At the r2SCAN level, neutral Hg on the Zn site in hexagonal mercury zinc telluride HgZnTe$_2$ in #186 (calculated in a cell of 32 atoms) shows a mean radial displacement of the defect's first coordination shell (positive outward) of 0.135 angstrom and a maximum atomic displacement in the host lattice of 0.170 angstrom.
According to PBEsol, the (110) surface of Cs2PtH6 in Fm-3m (6.3 Å film) has a calculated bandgap of 3.93 eV.
At the PBEsol level, a neutral vacant Mg site in trigonal magnesium silicon nitride in #156 (pure-element reservoirs, 36-atom supercell) shows a formation energy E$_f$ of 5.53 eV.
According to r2SCAN, a neutral vacant Zr site in tetragonal intermetallic ZrMo$_2$ in #141 (-0.8% biaxial strain in the (001) plane, 24-atom supercell) has an electronic density of states near the Fermi level (within about 0.4 eV) of 0.814 states/eV per atom.